Calculated properties

Formula	Symmetry	Theory	Remark	Energy relative to the Fmmm order [meV/atom]
In2Au4SbBi	F222, No. 22	DFT (r2SCAN)	doubtful: it includes the strain energy of another functional's geometry	1.644
PbIn3Ru2	Pmmm, No. 47	rev-vdW-DF2	doubtful: it includes the strain energy of another functional's geometry	-1.432